Calculated properties

Cu2InGaO4(11-20) slab (P-3m1, no. 164), 7.8 Å slab by MACE-MPA-0 (machine-learned potential) → γ_surf 0.74 J m-2
LiCoPO4(100) slab (I-4, no. 82), 7.1 Å slab by WC (remark: doubtful: it includes the strain energy of another functional's geometry) → γ_surf 0.80 J m-2
RhSn (P213), (001) surface, 10.3 Å film by PET-OMat-S (machine-learned potential) → γ_surf 0.94 J m-2
ordered Sn0.5Ge0.5O2(010) slab (Cmmm, no. 65), 16.4 Å slab by LDA (remark: doubtful: it includes the strain energy of another functional's geometry) → γ_surf 1.39 J m-2
WSiGe(010) slab (Pmmn, no. 59), 4.0 Å slab by MACE-MPA-0 (machine-learned potential) → γ_surf 1.70 J m-2
AgLiCl2(10-10) slab (R-3m, no. 166), 8.6 Å slab by PET-MAD-S 1.6 (machine-learned potential) → γ_surf 0.37 J m-2
rutile GeO2 (P42/mnm), (100) surface, 4.4 Å film by rigid-ion Morse (force field) → γ_surf 2.05 J m-2
rutile SnO2(100) slab (P4_2/mnm, no. 136), 11.9 Å slab by GGA-PBEsol → γ_surf 1.29 J m-2